DFT results

TiMo$_2$Al [Ama2, orthorhombic] by DFT-PBEsol -> average DOS within approximately ±0.2 eV of the Fermi level 1.063 states/eV per atom, Hill shear modulus 84.91 GPa, VRH-averaged elastic modulus E 222.3 GPa, Poisson's ratio from the Hill-averaged bulk and shear moduli 0.309, polycrystalline longitudinal sound velocity 6.479 km s⁻¹, v$_t$ (polycrystal) 3.407 km s⁻¹
Gd5In [P4/mmm] by DFT-PBEsol -> average DOS within approximately ±0.2 eV of the Fermi level 1.652 states/eV per atom, spin polarization near the Fermi level -35.69 %, Hill shear modulus 22.45 GPa, VRH-averaged elastic modulus E 56.76 GPa, elastic modulus C$_{11}$ 68.15 GPa, elastic modulus C$_{12}$ 13.80 GPa
Ti$_3$Au [I4/mmm, tetragonal] by TPSS -> average DOS within approximately ±0.2 eV of the Fermi level 1.399 states/eV per atom
Al$_4$Se$_3$S$_2$ [C2/m, monoclinic] by AM05 -> average DOS within approximately ±0.2 eV of the Fermi level 0.235 states/eV per atom
Ga$_3$Al$_2$N$_4$Sb [Cm, monoclinic] by hybrid DFT (HSE06) -> average DOS within approximately ±0.2 eV of the Fermi level 0.105 states/eV per atom
W2Co3Al [Cmmm], -1.2% biaxial strain in the (001) plane by DFT (r2SCAN) -> average DOS within approximately ±0.2 eV of the Fermi level 0.679 states/eV per atom, total energy per atom referenced to zero strain 5.573 meV atom⁻¹, mean biaxial stress (tension positive) -5.843 GPa
In2SnGeSe4 [P2/m] by DFT (LDA) -> average DOS within approximately ±0.2 eV of the Fermi level 0.430 states/eV per atom
Hf$_2$ZrSeTe$_5$ [P3m1, trigonal] by optB88-vdW -> average DOS within approximately ±0.2 eV of the Fermi level 0.213 states/eV per atom
OsSi$_2$ [Fm$\bar{3}$m, cubic], constrained to the FeSi$_2$ lattice by DFT (LDA) -> average DOS within approximately ±0.2 eV of the Fermi level 0.527 states/eV per atom, mean Fermi speed 7.515 10⁵ m/s
MgPt$_6$Zn [Fm$\bar{3}$m, cubic] by rSCAN (remark: doubtful) -> average DOS within approximately ±0.2 eV of the Fermi level 0.891 states/eV per atom
LaPdSi [P$\bar{6}$m2, hexagonal] by DFT-PBEsol -> average DOS within approximately ±0.2 eV of the Fermi level 0.791 states/eV per atom, mean Fermi speed 3.625 10⁵ m/s, Hill shear modulus 23.73 GPa, VRH-averaged elastic modulus E 65.88 GPa, elastic modulus C$_{11}$ 153.8 GPa, elastic modulus C$_{12}$ 101.1 GPa
VSTe [P3m1, trigonal] by rVV10+SOC -> average DOS within approximately ±0.2 eV of the Fermi level 0.832 states/eV per atom, maximum local spin moment 1.200 μ_B, magnitude of the largest atomic orbital magnetic moment 0.021 μ_B
AgAl$_3$ [Pmmm, orthorhombic], constrained to the NiAl$_3$ lattice by DFT (LDA) -> average DOS within approximately ±0.2 eV of the Fermi level 0.328 states/eV per atom, mean Fermi speed 10.25 10⁵ m/s
Ta$_2$Ti$_2$GeSi [P4mm, tetragonal] by rSCAN -> average DOS within approximately ±0.2 eV of the Fermi level 0.538 states/eV per atom
SrCaIr$_2$Fe$_2$Ge$_4$ [C222, orthorhombic] by optB86b-vdW -> average DOS within approximately ±0.2 eV of the Fermi level 0.850 states/eV per atom, spin polarization near the Fermi level -61.56 %, maximum local spin moment 1.359 μ_B
V$_3$Ag [Pm$\bar{3}$n, cubic] by hybrid DFT (HSE06) -> average DOS within approximately ±0.2 eV of the Fermi level 0.589 states/eV per atom, spin polarization near the Fermi level 30.90 %, maximum local spin moment 0.701 μ_B